[rev-vdW-DF2] the reaction SiH3Cl* → SiH3* + Cl* on Si-terminated TaSi2(10-12) precovered with 6.5 I per nm², 1.53 nm² cell (remark: the barrier may be far too high, as the path may not begin at the reactant's lowest pose; the surface itself rearranges; the search may have missed a lower arrangement of the layer): Si–Cl distance in the transition state, breaking bond = 2.66 Å, ν_imag of the transition state (magnitude, slab frozen) = 110 cm-1, net charge on the adsorbate at the saddle point (Bader partitioning) = -0.72 e, ZPE(TS) − ZPE(reactant state) = -0.03 eV
[rev-vdW-DF2] the reaction SiCl2F* → SiClF* + Cl* on Si-terminated HfSi(210) (axes b < c < a): Si–Cl distance in the transition state, breaking bond = 2.98 Å, ν_imag of the transition state (magnitude, slab frozen) = 67 cm-1, net charge on the adsorbate at the saddle point (Bader partitioning) = -0.95 e, ZPE(TS) − ZPE(reactant state) = -0.01 eV